gaseous InH2(NHMe), name: dihydrido(methylamido)indium / PBE0-D3(BJ)//ωB97X-D3(BJ) (remark: not checked against measurements) / vertical ionization energy: 8.28 eV / adiabatic IP: 7.72 eV / adiabatic EA: 0.37 eV / vertical photodetachment energy of the anion: 1.06 eV
gaseous LaCl2(OMe), name: dichloro(methoxo)lanthanum / PBE0-D3(BJ)//ωB97X-D3(BJ) (remark: not checked against measurements) / vertical ionization energy: 9.80 eV / adiabatic IP: 9.24 eV / EA (vertical): 0.99 eV / adiabatic EA: 1.05 eV / vertical photodetachment energy of the anion: 1.20 eV
gaseous GaMe(NMe2), name: (dimethylamido)(methyl)gallium / B2GP-PLYP-D3(BJ)//ωB97X-D3(BJ) (remark: not checked against measurements) / vertical ionization energy: 7.24 eV / adiabatic IP: 6.04 eV / EA (vertical): 0.74 eV / adiabatic EA: 1.20 eV / vertical photodetachment energy of the anion: 1.52 eV
gaseous PH2Me, name: methylphosphine / r2SCAN-D4//ωB97X-D3(BJ) (remark: this method's mean absolute error is over its lab check's limit) / vertical ionization energy: 9.46 eV
gaseous GeH2(PH3), name: dihydrido(phosphine)germanium / r2SCAN-D4//ωB97X-D3(BJ) (remark: not checked against measurements) / vertical ionization energy: 8.23 eV / adiabatic IP: 7.57 eV / adiabatic EA with the anion optimized to a complex of weakly interacting fragments: 0.45 eV / vertical detachment energy of the anion (weakly bound fragments): 1.41 eV
gaseous FeCpCl(CO)2, name: dicarbonylchloro(cyclopentadienyl)iron / ωB97M-V//ωB97X-D3(BJ) (remark: not checked against measurements) / vertical ionization energy: 7.94 eV / adiabatic IP: 7.61 eV / EA (vertical): 0.59 eV / adiabatic EA: 1.34 eV / vertical photodetachment energy of the anion: 2.04 eV
gaseous SnOBr2, name: dibromooxotin / ωB97M-V//ωB97X-D3(BJ) (remark: not checked against measurements) / vertical ionization energy: 9.91 eV / adiabatic IP: 9.44 eV / EA (vertical): 1.75 eV / adiabatic EA: 3.06 eV
gaseous AlH2(NH3), name: amminedihydridoaluminium / ωB97M-V//ωB97X-D3(BJ) (remark: not checked against measurements) / vertical ionization energy: 6.26 eV / adiabatic IP: 5.37 eV / adiabatic EA with the anion optimized to a complex of weakly interacting fragments: 0.43 eV / vertical detachment energy of the anion (weakly bound fragments): 1.58 eV
gaseous SiCl2(OSiH3), name: dichloro(siloxo)silicon / B2GP-PLYP-D3(BJ)//ωB97X-D3(BJ) (remark: not checked against measurements) / vertical ionization energy: 8.81 eV / adiabatic IP: 7.24 eV / EA (vertical): 1.48 eV / adiabatic EA: 2.59 eV / vertical photodetachment energy of the anion: 3.61 eV
gaseous BH(NH2)2, name: diaminoborane / ωB97M-V//ωB97X-D3(BJ) / vertical ionization energy: 9.44 eV
gaseous LiBr, name: lithium bromide / r2SCAN-D4//ωB97X-D3(BJ) (remark: not checked against measurements) / vertical ionization energy: 9.28 eV / adiabatic IP: 9.02 eV / EA (vertical): 0.64 eV / adiabatic EA: 0.69 eV / vertical photodetachment energy of the anion: 0.72 eV
gaseous ScOCl, name: chlorooxoscandium / B2GP-PLYP-D3(BJ)//ωB97X-D3(BJ) (remark: not checked against measurements) / vertical ionization energy: 10.51 eV / adiabatic IP: 9.82 eV / EA (vertical): 1.24 eV / adiabatic EA: 1.37 eV / vertical photodetachment energy of the anion: 1.40 eV
gaseous NiI(NH2), name: amidoiodonickel / PBE0-D3(BJ)//ωB97X-D3(BJ) (remark: not checked against measurements) / vertical ionization energy: 8.93 eV / adiabatic EA: 2.07 eV
gaseous Ir(MeCp)(C2H4)2, name: bis(ethylene)(methylcyclopentadienyl)iridium / r2SCAN-D4//ωB97X-D3(BJ) (remark: not checked against measurements) / vertical ionization energy: 7.28 eV / adiabatic IP: 6.78 eV
gaseous PtBr4, name: platinum tetrabromide / r2SCAN-D4//ωB97X-D3(BJ) (remark: not checked against measurements; a ground state's spin is unsure) / vertical ionization energy: 9.38 eV / adiabatic IP: 9.47 eV / EA (vertical): 4.30 eV / adiabatic EA: 4.37 eV
gaseous BCl(OH2), name: aquachloroboron / r2SCAN-D4//ωB97X-D3(BJ) (remark: not checked against measurements) / vertical ionization energy: 9.94 eV / adiabatic IP: 6.92 eV / EA (vertical): 0.41 eV
gaseous GaH2Et, name: ethyldihydridogallium / ωB97M-V//ωB97X-D3(BJ) / vertical ionization energy: 9.78 eV
gaseous ScCl2(OMe), name: dichloro(methoxo)scandium / r2SCAN-D4//ωB97X-D3(BJ) (remark: not checked against measurements) / vertical ionization energy: 10.04 eV / adiabatic IP: 9.77 eV / EA (vertical): 1.03 eV / adiabatic EA: 1.25 eV / vertical photodetachment energy of the anion: 1.45 eV
gaseous Mo(O)MeCl, name: chloro(methyl)oxomolybdenum / ωB97M-V//ωB97X-D3(BJ) (remark: not checked against measurements) / vertical ionization energy: 9.23 eV / adiabatic IP: 8.47 eV / EA (vertical): 1.52 eV / adiabatic EA: 1.64 eV / vertical photodetachment energy of the anion: 1.69 eV
gaseous Fe(CO)2, name: dicarbonyliron / PBE0-D3(BJ)//ωB97X-D3(BJ) (remark: not checked against measurements) / vertical ionization energy: 6.55 eV
gaseous CF2ClBr, name: bromochlorodifluoromethane / B2GP-PLYP-D3(BJ)//ωB97X-D3(BJ) / vertical ionization energy: 11.36 eV / adiabatic IP: 10.99 eV
gaseous GeCpCl3, name: trichloro(cyclopentadienyl)germane / ωB97M-V//ωB97X-D3(BJ) (remark: not checked against measurements) / vertical ionization energy: 8.89 eV / adiabatic IP: 8.53 eV / EA (vertical): 0.19 eV / adiabatic EA: 1.46 eV / vertical photodetachment energy of the anion: 3.15 eV
gaseous Al(OAc), name: (acetato)aluminium / B2GP-PLYP-D3(BJ)//ωB97X-D3(BJ) (remark: not checked against measurements) / vertical ionization energy: 8.15 eV / adiabatic IP: 7.82 eV
gaseous ReOCl3, name: trichlorooxorhenium / CCSD(T)//ωB97X-D3(BJ) (remark: not checked against measurements) / vertical ionization energy: 8.97 eV / adiabatic IP: 8.85 eV / EA (vertical): 2.36 eV / adiabatic EA: 2.69 eV / vertical photodetachment energy of the anion: 2.95 eV